Calculated properties

At the r²SCAN+rVV10 level, a zinc-blende MnS(111) slab (remark: may be polar) shows a specific surface energy of 1.23 J/m².
At the r²SCAN+rVV10 level, an YMo2SbO9(20-1) slab (space group C2/c, No. 15) shows a specific surface energy of 0.66 J/m².
At the r2SCAN level, the (310) surface of Y4ThN5 (space group I4/m) shows a specific surface energy of 1.13 J/m².
According to r2SCAN, a chalcopyrite MgGeAs2(116) slab has a specific surface energy of 0.74 J/m².
According to r2SCAN, the (10-12) surface of Sc4InN3 (space group P63/mmc) has a specific surface energy of 1.66 J/m².
According to r2SCAN, the (100) surface of Nb4Co4Si7 (space group I4/mmm) (no spin) has a specific surface energy of 2.29 J/m².
At the r2SCAN level, a NiIrSi(112) slab (space group Pnma, No. 62) (non-spin-polarized) shows a specific surface energy of 2.07 J/m².
According to r2SCAN, a Cs2VCl6(110) slab (space group Fm-3m, No. 225) has a specific surface energy of 0.13 J/m².
According to r2SCAN, the (11-20) surface of Ca9Ge3O2 (space group P-3m1) has a specific surface energy of 0.67 J/m².
At the r2SCAN level, a ZrTaC2(110) slab (space group P4/mmm, No. 123) shows a specific surface energy of 1.52 J/m².
According to PBEsol, a MAX-phase Cr2AlC(10-11) slab (non-spin-polarized) has a specific surface energy of 2.52 J/m².
At the r2SCAN level, a La3Sc2Ga3O12 garnet(211) slab (remark: may be polar) shows a specific surface energy of 1.57 J/m².